DFT results

crystal, space group, case, method, remark, result, expt.
LuIrAs, P-62m, -, r2SCAN meta-GGA, -, crystallographic density D_x 14.02 g/cc; energy relative to competing phases 85 meV atom⁻¹; E_coh per atom 5.83 eV per atom; density of states at the Fermi energy 0.44 per eV per atom, -
cubic Rb₃DyF₆ (rubidium dysprosium fluoride), #225, -, r2SCAN meta-GGA, 4f moments left out, net magnetization 0.00 μB/atom, -
orthorhombic YBeScO₄ (yttrium beryllium scandium oxide), #62, compare: mixture, PBEsol against the same mixture, -, PBEsol energy relative to the mixture of competing phases 25 meV atom⁻¹, -
tetragonal RbInS₂ (rubidium indium sulfide), #140, -, HSE06 hybrid DFT, -, computed VBM–CBM gap 3.28 eV, -
CsCuNiF6, Imma, -, r2SCAN meta-GGA, -, ΔH_f -2.29 eV per atom, -
orthorhombic KTh₂Se₆ (potassium thorium selenide), #71, -, HSE06 hybrid DFT, -, crystallographic density D_x 6.23 g/cc; energy relative to competing phases -1 meV atom⁻¹, -
schafarzikite-type NiSb₂O₄, -, -, r2SCAN+U+rVV10, -, net magnetization 0.00 μB/atom, -
orthorhombic TlTaS₃ (thallium tantalum sulfide), #33, -, r2SCAN meta-GGA, -, crystallographic density D_x 5.48 g/cc; energy relative to competing phases 34 meV atom⁻¹; E_coh per atom 4.71 eV per atom, -
tetragonal K₂(N₃)Br, #127, -, r2SCAN meta-GGA, -, volume per atom 21.4 Å³ per atom, -
PtO2, P-3m1, -, DFT (PBE), -, computed min. direct gap 2.03 eV, -
orthorhombic Mn₇O₆F₂, #44, -, r2SCAN+U, -, "largest site-resolved magnetic moment 4.18 Bohr magnetons; magnetic polarization J 0.29 T; lowest energy among non-FM spin configurations, referenced to FM -116 meV per magnetic atom", -
GeF2, P3121, -, r2SCAN+rVV10, -, ΔH_f -2.20 eV per atom, "GeF2 (P212121): formation enthalpy -157.3 kcal/mol (single crystal, 298 K, fluorine bomb calorimetry)"